Relaxed structures from a DFT study of Li on Mg's site in MgZn7Se8 (F-43m)

They can include metastable forms and reference structures, such as a clean host or a free molecule. Learned potentials proposed many of the starting structures, and made any amorphous part.

A periodic cell (LiMg3Se32Zn28, charge -1), relaxed in r2SCAN with forces of up to 0.11 eV/Å left:
64
Lattice="0 11.4043 0 -11.4043 0 0 0 0 11.4043" pbc="T T T"
Zn -8.586 2.816 0.041
Zn 0 5.7 -0.001
Zn -2.809 8.591 0.034
Zn -5.7 11.402 0
Se -9.991 1.411 1.417
Se -4.265 1.427 1.423
Se -7.155 4.247 1.45
Se -1.424 4.267 1.421
Se -9.975 7.136 1.422
Se -7.133 9.978 1.421
Se -1.394 10.008 1.394
Se -4.235 7.166 1.451
Zn -8.584 0.032 2.819
Zn -11.372 2.815 2.819
Zn -5.703 2.844 2.845
Zn -8.56 5.698 2.844
Zn -2.844 5.702 2.843
Zn -5.7 8.557 2.843
Zn -0.036 8.591 2.811
Zn -2.813 11.364 2.81
Se -7.161 1.456 4.241
Se -9.947 4.24 4.24
Se -1.451 7.166 4.235
Se -4.237 9.949 4.235
Se -1.425 1.425 4.264
Se -4.27 4.277 4.27
Se -7.125 7.129 4.27
Se -9.974 9.979 4.264
Mg -5.695 0.001 5.695
Zn -8.564 2.839 5.704
Zn -2.845 2.844 5.702
Mg -11.401 5.705 5.694
Zn -5.702 5.7 5.702
Zn -8.557 8.556 5.702
Zn -2.844 8.558 5.699
Zn 0 11.402 5.699
Se -9.978 1.421 7.137
Se -7.128 4.272 7.126
Se -4.27 7.13 7.125
Se -1.422 9.978 7.132
Se -4.242 1.455 7.16
Se -1.449 4.246 7.155
Se -9.945 7.158 7.159
Se -7.154 9.951 7.154
Zn -2.819 0.032 8.584
Zn -5.707 2.838 8.56
Zn -0.039 2.814 8.586
Zn -8.561 5.694 8.561
Zn -2.845 5.698 8.557
Zn -11.368 8.579 8.582
Zn -5.702 8.556 8.556
Zn -8.585 11.358 8.585
Se -4.243 4.24 9.944
Se -7.16 7.158 9.945
Se -7.138 1.422 9.978
Se -1.417 1.41 9.99
Se -9.977 4.264 9.978
Se -1.423 7.135 9.974
Se -9.991 9.982 9.99
Se -4.265 9.978 9.974
Li -11.385 0.016 11.386
Zn -2.822 2.817 11.367
Mg -5.695 5.706 11.4
Zn -8.584 8.58 11.367

A periodic cell (LiMg3Se32Zn28, charge +1), relaxed in r2SCAN with forces of up to 0.11 eV/Å left:
64
Lattice="0 11.4043 0 -11.4043 0 0 0 0 11.4043" pbc="T T T"
Zn -11.31 5.7 0.004
Zn -8.448 8.63 0.146
Zn -2.888 8.562 0.067
Se -9.712 0.861 0.858
Se -4.248 1.449 1.447
Se -7.229 4.182 1.441
Se -1.436 4.297 1.368
Se -9.966 7.176 1.431
Se -4.259 7.086 1.456
Se -6.893 9.914 1.491
Se -1.495 9.914 1.49
Zn -5.719 2.839 2.842
Zn -8.562 5.716 2.812
Zn -8.45 11.26 2.772
Zn -2.888 11.34 2.841
Zn -2.858 5.688 2.86
Zn -5.595 8.456 2.948
Zn -0.059 8.545 2.859
Zn -0.35 3.112 3.124
Se -7.237 1.446 4.176
Se -9.933 4.213 4.21
Se -9.966 9.973 4.228
Se -1.445 1.362 4.305
Se -4.292 4.265 4.264
Se -7.151 7.109 4.295
Se -1.467 7.134 4.27
Se -4.258 9.949 4.317
Mg -5.799 0.001 5.695
Zn -8.565 2.811 5.719
Zn -2.863 2.856 5.699
Mg -11.366 5.705 5.698
Zn -5.7 5.701 5.703
Zn -2.858 8.544 5.715
Zn -8.562 8.592 5.687
Zn -11.311 11.4 5.704
Se -4.269 1.454 7.087
Se -7.154 4.298 7.106
Se -1.464 4.276 7.128
Se -4.292 7.14 7.138
Se -1.437 10.035 7.107
Se -9.971 1.434 7.174
Se -9.933 7.192 7.19
Se -7.229 9.963 7.221
Zn -0.351 8.278 8.29
Zn -5.603 2.947 8.457
Zn -0.064 2.858 8.546
Zn -2.863 5.705 8.548
Zn -8.446 0.144 8.625
Zn -2.898 0.06 8.559
Zn -8.566 5.684 8.593
Zn -5.719 8.562 8.566
Se -6.897 1.492 9.912
Se -1.515 1.499 9.905
Se -9.971 4.229 9.97
Se -4.268 4.317 9.95
Se -1.444 7.1 10.042
Se -7.237 7.227 9.958
Se -4.248 9.957 9.956
Se -9.707 10.546 10.543
Zn -8.448 2.776 11.262
Zn -2.897 2.845 11.344
Zn -5.602 0.001 11.403
Mg -5.799 5.708 11.403
Li -0.476 11.401 11.383

A periodic cell (LiMg7Se64Zn56, charge -1), relaxed in r2SCAN:
128
Lattice="-11.4043 0 11.4043 0 11.4043 11.4043 -11.4043 11.4043 0" pbc="T T T"
Se -4.276 4.273 4.276
Se -7.131 7.128 4.276
Se -9.98 9.98 4.265
Se -12.829 12.828 4.267
Zn -5.705 5.702 5.704
Zn -8.566 8.566 5.692
Zn -11.405 11.405 5.685
Zn -14.247 14.246 5.693
Se -7.131 4.272 7.132
Se -4.276 7.128 7.131
Se -12.832 9.976 7.126
Se -9.978 12.83 7.125
Se -9.945 7.159 7.16
Se -7.16 9.942 7.16
Se -15.65 12.863 7.16
Se -12.866 15.647 7.161
Zn -8.551 11.408 8.55
Zn -8.566 5.693 8.566
Zn -11.408 8.55 8.551
Zn -5.693 8.566 8.565
Zn -14.259 11.403 8.552
Zn -17.118 14.245 8.565
Zn -11.403 14.259 8.551
Zn -14.245 17.118 8.565
Se -7.159 7.158 9.945
Se -9.945 9.943 9.945
Se -12.862 12.861 9.947
Se -15.648 15.647 9.944
Se -9.98 4.264 9.981
Se -12.831 7.123 9.979
Se -15.683 9.975 9.978
Se -4.265 9.98 9.98
Se -18.543 12.826 9.981
Se -7.125 12.829 9.978
Se -9.977 15.681 9.977
Se -12.827 18.542 9.98
Zn -11.406 5.684 11.406
Zn -14.259 8.551 11.403
Zn -8.551 8.55 11.407
Li -22.802 11.4 11.401
Zn -17.125 11.404 11.405
Mg -11.404 11.402 11.405
Zn -5.685 11.405 11.404
Zn -19.994 14.221 11.443
Zn -14.259 14.258 11.407
Zn -8.551 14.259 11.402
Mg -17.105 17.105 11.411
Zn -11.404 17.124 11.404
Zn -14.217 19.997 11.441
Se -12.831 4.264 12.83
Se -9.979 7.123 12.831
Se -18.545 9.978 12.829
Se -7.126 9.976 12.831
Se -21.394 12.822 12.819
Se -15.684 12.829 12.831
Se -4.267 12.828 12.829
Se -12.831 15.681 12.832
Se -9.98 18.542 12.827
Se -12.823 21.393 12.822
Se -15.65 7.158 12.865
Se -12.864 9.944 12.864
Se -9.946 12.862 12.863
Se -18.567 15.645 12.862
Se -7.161 15.648 12.866
Se -15.645 18.567 12.859
Zn -14.246 5.693 14.246
Zn -17.118 8.565 14.244
Zn -19.995 11.445 14.218
Zn -22.773 14.22 14.218
Zn -5.694 14.246 14.246
Zn -8.565 17.118 14.245
Zn -11.442 19.998 14.217
Zn -14.219 22.774 14.218
Zn -11.404 8.55 14.259
Zn -14.259 11.407 14.259
Zn -8.551 11.403 14.259
Zn -17.116 14.259 14.259
Zn -11.407 14.258 14.258
Zn -19.955 17.098 14.258
Zn -14.257 17.119 14.258
Zn -17.096 19.955 14.256
Se -15.649 9.942 15.649
Se -18.566 12.859 15.646
Se -21.351 15.644 15.644
Se -9.943 15.647 15.648
Se -12.858 18.567 15.646
Se -15.644 21.351 15.644
Se -12.865 7.157 15.651
Se -9.978 9.975 15.683
Se -12.83 12.828 15.684
Se -7.16 12.863 15.65
Se -15.679 15.68 15.68
Se -18.531 18.53 15.68
Zn -14.245 8.564 17.117
Mg -17.106 11.409 17.107
Zn -11.405 11.403 17.125
Zn -8.565 14.244 17.117
Zn -19.955 14.258 17.096
Zn -14.258 14.259 17.116
Mg -22.802 17.103 17.106
Zn -17.106 17.107 17.106
Mg -11.41 17.105 17.106
Zn -19.954 19.954 17.114
Zn -14.257 19.955 17.096
Mg -17.105 22.8 17.106
Se -12.829 9.978 18.545
Se -9.98 12.826 18.544
Se -18.532 15.678 18.532
Se -15.68 18.531 18.531
Se -15.645 12.859 18.567
Se -12.861 15.644 18.568
Se -21.351 18.565 18.565
Se -18.566 21.349 18.566
Zn -14.217 11.445 19.996
Zn -11.443 14.22 19.995
Zn -17.097 14.258 19.953
Zn -19.954 17.116 19.954
Zn -14.258 17.098 19.954
Zn -22.77 19.993 19.992
Zn -17.115 19.954 19.954
Zn -19.992 22.771 19.991
Se -12.818 12.82 21.396
Se -15.645 15.644 21.351
Se -18.565 18.564 21.352
Se -21.387 21.389 21.387
Zn -14.219 14.219 22.77
Mg -17.106 17.103 22.802
Zn -19.993 19.993 22.769

A periodic cell (LiMg7Se64Zn56, charge +1), relaxed in r2SCAN:
128
Lattice="-11.4043 0 11.4043 0 11.4043 11.4043 -11.4043 11.4043 0" pbc="T T T"
Zn -5.676 2.856 2.857
Zn -8.511 5.709 2.859
Zn -0.327 3.11 3.108
Se -9.934 9.959 4.244
Se -4.225 4.271 4.273
Se -7.069 7.119 4.286
Se -12.824 12.759 4.276
Zn -8.509 2.859 5.707
Mg -11.367 5.7 5.703
Zn -5.652 5.704 5.703
Zn -14.23 8.547 5.709
Zn -8.512 8.55 5.698
Mg -17.111 11.398 5.745
Zn -11.324 11.38 5.705
Zn -8.526 14.216 5.71
Zn -14.213 14.256 5.697
Se -7.069 4.284 7.121
Se -4.226 7.132 7.134
Se -12.774 9.964 7.111
Se -15.57 12.846 7.132
Se -9.943 12.82 7.138
Se -9.898 7.151 7.152
Se -7.125 9.942 7.152
Se -12.813 15.656 7.153
Zn -0.326 8.3 8.298
Zn -14.232 5.711 8.546
Zn -8.51 5.7 8.549
Zn -11.35 8.546 8.544
Zn -14.18 11.402 8.539
Zn -16.945 14.334 8.478
Zn -17.077 8.569 8.568
Zn -5.676 8.551 8.553
Zn -8.503 11.398 8.561
Zn -19.826 11.569 8.612
Zn -11.375 14.257 8.555
Zn -14.213 17.115 8.554
Zn -8.527 17.102 8.596
Se -7.123 7.148 9.946
Se -9.904 9.938 9.941
Se -18.271 12.89 9.925
Se -9.933 4.243 9.959
Se -12.775 7.109 9.964
Se -15.596 9.958 9.96
Se -4.262 9.974 9.977
Se -7.089 12.837 9.973
Se -12.814 12.86 9.95
Se -15.567 15.677 9.963
Se -9.943 15.671 9.989
Se -12.823 18.533 10.05
Zn -19.837 14.191 11.25
Mg -17.112 5.741 11.402
Zn -11.326 5.705 11.378
Zn -14.182 8.539 11.4
Zn -8.502 8.56 11.397
Zn -16.955 11.406 11.407
Mg -11.35 11.401 11.406
Zn -5.677 11.405 11.406
Li -0.465 11.382 11.385
Zn -8.504 14.25 11.415
Zn -14.179 14.273 11.411
Mg -17.113 17.059 11.409
Zn -11.323 17.107 11.431
Zn -14.302 19.977 11.473
Zn -19.824 8.612 11.567
Se -21.104 12.26 12.26
Se -12.827 4.275 12.759
Se -15.572 7.131 12.847
Se -9.945 7.135 12.822
Se -7.09 9.969 12.841
Se -4.263 12.833 12.835
Se -18.597 15.576 12.845
Se -12.773 15.7 12.846
Se -18.273 9.925 12.892
Se -12.817 9.946 12.864
Se -15.594 12.851 12.852
Se -9.906 12.867 12.869
Se -7.125 15.657 12.868
Se -15.672 18.515 12.881
Se -9.932 18.565 12.853
Se -12.898 21.306 12.907
Zn -8.527 5.711 14.216
Zn -19.836 11.254 14.191
Zn -2.896 11.339 14.236
Zn -17.078 14.245 14.244
Zn -14.215 5.7 14.256
Zn -16.948 8.479 14.333
Zn -11.375 8.554 14.257
Zn -14.181 11.413 14.273
Zn -8.504 11.415 14.251
Zn -11.35 14.266 14.264
Zn -14.231 17.104 14.264
Zn -17.088 19.939 14.275
Zn -11.427 19.954 14.263
Se -18.594 12.843 15.579
Se -21.318 15.609 15.612
Se -12.812 7.149 15.66
Se -15.569 9.962 15.677
Se -9.945 9.987 15.674
Se -12.774 12.845 15.701
Se -7.123 12.864 15.661
Se -15.673 15.674 15.674
Se -9.896 15.656 15.658
Se -18.539 18.517 15.697
Se -12.85 18.548 15.667
Se -15.668 21.331 15.695
Zn -14.214 8.554 17.111
Zn -8.528 8.596 17.1
Mg -17.114 11.406 17.064
Zn -11.325 11.433 17.107
Zn -14.233 14.265 17.102
Mg -22.736 17.105 17.109
Zn -17.079 17.11 17.107
Se -12.827 10.049 18.532
Se -15.672 12.879 18.517
Se -18.538 15.695 18.519
Se -15.673 18.54 18.541
Se -9.932 12.851 18.565
Se -12.852 15.664 18.55
Se -21.318 18.603 18.605
Se -18.593 21.369 18.635
Zn -17.089 14.276 19.938
Zn -14.301 11.475 19.977
Zn -11.426 14.263 19.952
Se -12.895 12.905 21.308
Se -15.669 15.693 21.332
Se -18.591 18.632 21.372
Se -21.08 21.94 21.942
Zn -14.3 14.236 22.741

A periodic cell (LiMg3Se32Zn28, charge +1), relaxed in r2SCAN with forces of up to 0.14 eV/Å left:
64
Lattice="0 11.4043 0 -11.4043 0 0 0 0 11.4043" pbc="T T T"
Zn -8.584 2.868 0.022
Li -0.019 0.139 0.056
Mg -5.576 5.654 0.06
Zn -2.878 8.635 0.075
Se -7.205 10.008 1.329
Se -1.357 10.008 1.349
Se -4.272 1.448 1.381
Se -9.969 1.498 1.438
Se -7.161 4.275 1.445
Se -1.427 4.3 1.41
Se -9.982 7.153 1.383
Se -4.227 7.203 1.508
Zn -2.78 0.008 2.735
Zn -8.585 0.067 2.796
Zn -11.38 2.902 2.846
Zn -5.688 2.878 2.815
Zn -8.562 5.729 2.823
Zn -5.764 8.604 2.793
Zn -0.007 8.632 2.79
Zn -2.812 5.731 2.865
Se -4.246 10 4.11
Se -7.169 1.512 4.197
Se -1.427 1.474 4.236
Se -4.264 4.314 4.249
Se -1.409 7.236 4.239
Se -9.956 4.363 4.298
Se -7.145 7.162 4.26
Se -9.961 10.02 4.251
Zn -11.388 0.062 5.635
Mg -5.584 0.133 5.58
Zn -2.934 8.588 5.589
Zn -8.416 8.73 5.633
Zn -8.561 2.882 5.665
Zn -2.811 2.923 5.672
Zn -5.693 5.728 5.667
Mg -0.01 5.833 5.768
Se -1.569 10.104 6.999
Se -9.978 1.45 7.087
Se -4.237 1.576 7.135
Se -7.15 4.329 7.092
Se -4.256 7.142 7.073
Se -6.958 10.028 7.062
Se -1.409 4.306 7.167
Se -9.714 7.584 7.511
Zn -8.457 0.022 8.345
Zn -5.771 2.86 8.54
Zn -2.931 5.654 8.525
Zn -5.602 8.592 8.524
Zn -2.887 0.138 8.566
Zn 0.001 2.855 8.561
Zn -0.62 8.666 8.598
Zn -8.422 5.696 8.666
Se -9.774 9.387 9.311
Se -7.202 1.401 9.947
Se -1.367 1.422 9.927
Se -4.243 4.175 9.93
Se -9.961 4.317 9.954
Se -6.959 7.13 9.954
Se -1.568 7.068 10.037
Se -4.25 10.035 9.965
Zn -5.709 0.028 11.371
Zn -2.778 2.798 11.355
Zn -11.391 5.693 11.402
Zn -8.464 8.401 11.357

A periodic cell (LiMg3Se32Zn28, charge +1), relaxed in HSE06 with forces of up to 0.11 eV/Å left:
64
Lattice="0 11.4043 0 -11.4043 0 0 0 0 11.4043" pbc="T T T"
Zn -11.314 5.699 0.004
Zn -2.887 8.56 0.062
Zn -8.452 8.622 0.151
Se -9.718 0.849 0.845
Se -4.248 1.449 1.45
Se -7.229 4.186 1.439
Se -1.43 4.293 1.371
Se -9.971 7.169 1.432
Se -4.264 7.089 1.451
Se -6.902 9.921 1.484
Se -1.501 9.914 1.49
Zn -5.717 2.842 2.843
Zn -8.559 5.717 2.815
Zn -8.453 11.255 2.781
Zn -2.887 11.344 2.843
Zn -2.86 5.691 2.854
Zn -5.603 8.459 2.945
Zn -0.057 8.549 2.855
Zn -0.34 3.104 3.114
Se -7.233 1.445 4.181
Se -9.936 4.216 4.213
Se -9.971 9.972 4.234
Se -1.435 1.365 4.3
Se -4.289 4.267 4.267
Se -7.151 7.108 4.295
Se -1.46 7.133 4.27
Se -4.263 9.953 4.314
Mg -5.796 0.001 5.696
Zn -8.563 2.814 5.72
Zn -2.862 2.852 5.699
Mg -11.362 5.705 5.698
Zn -5.702 5.701 5.703
Zn -2.86 8.55 5.712
Zn -8.559 8.589 5.686
Zn -11.315 11.399 5.704
Se -4.271 1.452 7.087
Se -7.153 4.297 7.107
Se -1.46 4.276 7.128
Se -4.289 7.138 7.137
Se -1.43 10.033 7.111
Se -9.974 1.433 7.168
Se -9.936 7.19 7.187
Se -7.228 9.964 7.217
Zn -0.34 8.289 8.299
Zn -5.609 2.943 8.461
Zn -0.061 2.856 8.548
Zn -8.449 0.149 8.618
Zn -2.896 0.056 8.559
Zn -8.564 5.683 8.59
Zn -2.862 5.706 8.552
Zn -5.717 8.561 8.562
Se -6.905 1.486 9.919
Se -1.514 1.497 9.907
Se -9.974 4.235 9.971
Se -4.27 4.317 9.952
Se -1.435 7.105 10.039
Se -7.233 7.222 9.959
Se -4.248 9.954 9.955
Se -9.714 10.557 10.553
Zn -8.451 2.783 11.257
Zn -2.895 2.845 11.348
Zn -5.598 0.001 11.403
Mg -5.797 5.707 11.403
Li -0.487 11.401 11.386

A periodic cell (LiMg3Se32Zn28, charge -1), relaxed in HSE06:
64
Lattice="0 11.4043 0 -11.4043 0 0 0 0 11.4043" pbc="T T T"
Zn -8.586 2.816 0.041
Zn 0 5.7 -0.001
Zn -2.809 8.591 0.034
Zn -5.7 11.402 0
Se -9.991 1.411 1.417
Se -4.265 1.427 1.423
Se -7.155 4.247 1.45
Se -1.424 4.267 1.421
Se -9.975 7.136 1.422
Se -7.133 9.978 1.421
Se -1.394 10.008 1.394
Se -4.235 7.166 1.451
Zn -8.584 0.032 2.819
Zn -11.372 2.815 2.819
Zn -5.703 2.844 2.845
Zn -8.56 5.698 2.844
Zn -2.844 5.702 2.843
Zn -5.7 8.557 2.843
Zn -0.036 8.591 2.811
Zn -2.813 11.364 2.81
Se -7.161 1.456 4.241
Se -9.947 4.24 4.24
Se -1.451 7.166 4.235
Se -4.237 9.949 4.235
Se -1.425 1.425 4.264
Se -4.27 4.277 4.27
Se -7.125 7.129 4.27
Se -9.974 9.979 4.264
Mg -5.695 0.001 5.695
Zn -8.564 2.839 5.704
Zn -2.845 2.844 5.702
Mg -11.401 5.705 5.694
Zn -5.702 5.7 5.702
Zn -8.557 8.556 5.702
Zn -2.844 8.558 5.699
Zn 0 11.402 5.699
Se -9.978 1.421 7.137
Se -7.128 4.272 7.126
Se -4.27 7.13 7.125
Se -1.422 9.978 7.132
Se -4.242 1.455 7.16
Se -1.449 4.246 7.155
Se -9.945 7.158 7.159
Se -7.154 9.951 7.154
Zn -2.819 0.032 8.584
Zn -5.707 2.838 8.56
Zn -0.039 2.814 8.586
Zn -8.561 5.694 8.561
Zn -2.845 5.698 8.557
Zn -11.368 8.579 8.582
Zn -5.702 8.556 8.556
Zn -8.585 11.358 8.585
Se -4.243 4.24 9.944
Se -7.16 7.158 9.945
Se -7.138 1.422 9.978
Se -1.417 1.41 9.99
Se -9.977 4.264 9.978
Se -1.423 7.135 9.974
Se -9.991 9.982 9.99
Se -4.265 9.978 9.974
Li -11.385 0.016 11.386
Zn -2.822 2.817 11.367
Mg -5.695 5.706 11.4
Zn -8.584 8.58 11.367

A periodic cell (LiMg3Se32Zn28, net moment 1 μB), relaxed in HSE06:
64
Lattice="0 11.4043 0 -11.4043 0 0 0 0 11.4043" pbc="T T T"
Zn -8.592 2.819 0.035
Mg -5.702 5.707 0
Zn -0.008 5.698 0.001
Zn -2.821 8.588 0.039
Zn -5.713 11.401 0
Se -9.985 1.417 1.424
Se -4.272 1.426 1.424
Se -1.432 4.27 1.424
Se -9.982 7.137 1.425
Se -7.14 9.979 1.424
Se -1.398 10.011 1.398
Se -7.164 4.245 1.455
Se -4.24 7.168 1.457
Zn -8.592 0.02 2.824
Zn -11.385 2.81 2.814
Zn -5.713 2.839 2.843
Zn -8.569 5.696 2.846
Zn -2.855 5.704 2.848
Zn -5.706 8.556 2.847
Zn -0.045 8.585 2.814
Zn -2.823 11.364 2.813
Se -7.171 1.457 4.24
Se -9.955 4.237 4.238
Se -1.459 7.168 4.238
Se -4.239 9.95 4.239
Se -1.43 1.427 4.269
Se -4.279 4.275 4.272
Se -7.132 7.131 4.273
Se -9.984 9.978 4.269
Zn -8.574 2.838 5.703
Zn -2.855 2.845 5.705
Zn -5.711 5.698 5.703
Mg -0.007 5.707 5.697
Zn -8.568 8.554 5.705
Zn -2.854 8.556 5.7
Mg -5.703 11.403 5.697
Zn -0.008 11.401 5.703
Se -9.984 1.424 7.139
Se -7.136 4.275 7.127
Se -4.278 7.134 7.128
Se -1.428 9.982 7.138
Se -4.245 1.459 7.165
Se -1.457 4.247 7.159
Se -9.952 7.166 7.169
Se -7.163 9.951 7.159
Zn -2.832 0.027 8.586
Zn -5.714 2.842 8.56
Zn -0.046 2.818 8.583
Zn -8.571 5.697 8.561
Zn -2.855 5.699 8.556
Zn -11.382 8.583 8.592
Zn -5.713 8.557 8.561
Zn -8.591 11.365 8.584
Se -4.247 4.244 9.944
Se -7.168 7.162 9.945
Se -7.143 1.426 9.98
Se -1.426 1.419 9.99
Se -9.985 4.267 9.979
Se -1.429 7.138 9.98
Se -9.988 9.987 9.993
Se -4.272 9.98 9.981
Li -0.006 0.012 11.384
Zn -2.835 2.82 11.371
Zn -8.591 8.574 11.372

A periodic cell (LiMg3Se32Zn28, charge +1), relaxed in DD-RSH-CAM:
64
Lattice="0 11.4043 0 -11.4043 0 0 0 0 11.4043" pbc="T T T"
Zn -11.313 5.7 0.004
Zn -8.455 8.623 0.149
Zn -2.887 8.56 0.062
Se -9.745 0.845 0.842
Se -7.224 4.193 1.434
Se -1.427 4.289 1.366
Se -4.272 7.081 1.442
Se -9.972 7.172 1.432
Se -4.247 1.452 1.453
Se -6.899 9.92 1.485
Se -1.495 9.92 1.485
Zn -5.718 2.844 2.845
Zn -8.559 5.718 2.814
Zn -2.858 5.692 2.849
Zn -8.457 11.257 2.78
Zn -2.887 11.344 2.843
Zn -5.599 8.455 2.949
Zn -0.059 8.549 2.855
Zn -0.32 3.085 3.096
Se -7.23 1.44 4.187
Se -9.937 4.22 4.218
Se -9.972 9.972 4.232
Se -1.432 1.361 4.298
Se -4.285 4.266 4.267
Se -7.154 7.107 4.297
Se -1.455 7.125 4.278
Se -4.271 9.962 4.322
Mg -5.799 0.002 5.694
Zn -8.563 2.814 5.721
Zn -2.861 2.848 5.7
Mg -11.355 5.706 5.697
Zn -5.7 5.701 5.703
Zn -8.559 8.589 5.686
Zn -2.858 8.555 5.711
Zn -11.314 11.399 5.704
Se -4.279 1.442 7.08
Se -7.157 4.298 7.106
Se -1.452 4.285 7.12
Se -4.285 7.138 7.137
Se -1.427 10.037 7.115
Se -9.976 1.432 7.171
Se -9.937 7.185 7.182
Se -7.223 9.97 7.211
Zn -0.32 8.307 8.318
Zn -5.605 2.947 8.457
Zn -0.062 2.856 8.547
Zn -8.452 0.147 8.619
Zn -2.896 0.056 8.558
Zn -8.564 5.683 8.59
Zn -2.861 5.705 8.556
Zn -5.718 8.559 8.56
Se -6.9 1.487 9.918
Se -1.51 1.493 9.911
Se -9.976 4.232 9.972
Se -4.278 4.323 9.963
Se -1.432 7.107 10.044
Se -7.23 7.216 9.964
Se -4.247 9.951 9.953
Se -9.74 10.561 10.558
Zn -8.454 2.782 11.258
Zn -2.895 2.846 11.349
Zn -5.595 0.001 11.403
Mg -5.799 5.708 11.402
Li -0.5 11.401 11.386

A periodic cell (LiMg3Se32Zn28, charge -1), relaxed in DD-RSH-CAM:
64
Lattice="0 11.4043 0 -11.4043 0 0 0 0 11.4043" pbc="T T T"
Zn -8.585 2.817 0.039
Zn 0 5.7 -0.001
Zn -2.808 8.592 0.033
Zn -5.7 11.402 0
Se -9.998 1.403 1.409
Se -4.267 1.425 1.423
Se -7.147 4.255 1.442
Se -1.424 4.267 1.421
Se -9.977 7.135 1.422
Se -4.242 7.159 1.443
Se -7.133 9.978 1.421
Se -1.386 10.016 1.386
Zn -8.584 0.03 2.819
Zn -11.375 2.815 2.819
Zn -5.701 2.845 2.844
Zn -8.559 5.7 2.843
Zn -2.844 5.7 2.843
Zn -5.702 8.557 2.843
Zn -0.034 8.592 2.81
Zn -2.811 11.366 2.809
Se -7.153 1.449 4.249
Se -9.954 4.247 4.248
Se -1.443 7.159 4.242
Se -4.244 9.957 4.242
Se -1.425 1.424 4.266
Se -4.272 4.277 4.271
Se -7.126 7.128 4.271
Se -9.976 9.979 4.266
Mg -5.694 0.002 5.694
Zn -8.564 2.838 5.706
Zn -2.844 2.845 5.7
Mg -11.4 5.706 5.694
Zn -5.702 5.699 5.702
Zn -8.556 8.557 5.7
Zn -2.844 8.558 5.701
Zn 0 11.402 5.7
Se -9.98 1.42 7.137
Se -7.128 4.272 7.126
Se -1.441 4.254 7.147
Se -4.272 7.128 7.125
Se -7.146 9.959 7.146
Se -1.422 9.978 7.132
Se -4.249 1.448 7.152
Se -9.952 7.151 7.151
Zn -2.819 0.029 8.584
Zn -5.709 2.837 8.561
Zn -0.037 2.816 8.585
Zn -8.561 5.692 8.561
Zn -2.844 5.7 8.556
Zn -11.37 8.578 8.583
Zn -5.7 8.557 8.555
Zn -8.584 11.36 8.584
Se -7.138 1.42 9.979
Se -1.409 1.403 9.998
Se -4.251 4.248 9.951
Se -9.979 4.264 9.98
Se -1.423 7.134 9.976
Se -7.152 7.151 9.952
Se -9.999 9.99 9.997
Se -4.266 9.978 9.975
Li -11.384 0.017 11.385
Zn -2.822 2.817 11.369
Mg -5.694 5.707 11.399
Zn -8.584 8.58 11.37

A periodic cell (LiMg3Se32Zn28, net moment 1 μB), relaxed in DD-RSH-CAM with forces of up to 0.10 eV/Å left:
64
Lattice="0 11.4043 0 -11.4043 0 0 0 0 11.4043" pbc="T T T"
Zn -8.591 2.82 0.033
Mg -5.702 5.708 -0.001
Zn -0.008 5.698 0.002
Zn -2.82 8.59 0.038
Zn -5.713 11.401 0.001
Se -9.993 1.41 1.416
Se -4.274 1.424 1.424
Se -7.156 4.253 1.447
Se -1.432 4.27 1.425
Se -9.984 7.135 1.425
Se -4.247 7.161 1.449
Se -7.14 9.979 1.424
Se -1.39 10.019 1.39
Zn -8.592 0.017 2.825
Zn -11.387 2.81 2.814
Zn -5.711 2.84 2.842
Zn -8.568 5.698 2.845
Zn -2.855 5.701 2.848
Zn -5.708 8.556 2.847
Zn -0.044 8.586 2.813
Zn -2.822 11.366 2.812
Se -7.163 1.45 4.247
Se -9.962 4.245 4.246
Se -1.451 7.161 4.245
Se -4.247 9.958 4.246
Se -1.43 1.425 4.27
Se -4.28 4.275 4.274
Se -7.132 7.13 4.275
Se -9.985 9.978 4.271
Mg -5.702 0 5.696
Zn -8.574 2.838 5.705
Zn -2.854 2.846 5.703
Zn -5.711 5.698 5.703
Mg -0.006 5.707 5.696
Zn -8.567 8.556 5.704
Zn -2.854 8.555 5.703
Zn -0.008 11.401 5.703
Se -9.986 1.423 7.139
Se -7.136 4.275 7.127
Se -4.28 7.133 7.128
Se -1.428 9.982 7.139
Se -4.252 1.452 7.158
Se -1.449 4.255 7.151
Se -9.96 7.159 7.161
Se -7.155 9.959 7.151
Zn -2.832 0.024 8.587
Zn -5.717 2.842 8.56
Zn -0.044 2.819 8.582
Zn -8.571 5.694 8.562
Zn -2.854 5.701 8.555
Zn -11.384 8.583 8.592
Zn -5.711 8.558 8.56
Zn -8.59 11.366 8.583
Se -7.144 1.424 9.982
Se -1.418 1.411 9.998
Se -9.986 4.267 9.981
Se -4.255 4.252 9.951
Se -1.429 7.137 9.982
Se -7.16 7.154 9.953
Se -9.995 9.995 10
Se -4.273 9.98 9.982
Li -0.006 0.013 11.383
Zn -2.835 2.819 11.373
Zn -8.592 8.574 11.374
